First-principles data

We ran r2SCAN on r2SCAN+rVV10 geometries on a surface Mo atom (bonded to H and 10 Mo, and to C and Al of the adsorbate; 0.1 Å above the adsorbate-free surface's top heavy atom; one of 3 alike) beside intact adsorbed AlEt3 on bare Mo(110) (coverage 0.89 per nm²) (remark: at best metastable, as a reacted form is lower) and found that its Bader charge of Mo (ground state) is -0.08 e and its Bader charge of Mo (with the core hole, counting its charge) is -0.52 e.